Calculated properties

When Cu<sub>2</sub>AuSnSe<sub>4</sub> [I-42m] is calculated with r2SCAN, the Fermi-level density of states is 0.51 per eV per atom.
When GdMgPt [P-62m] is calculated with r2SCAN, the Fermi-level density of states is 0.61 per eV per atom.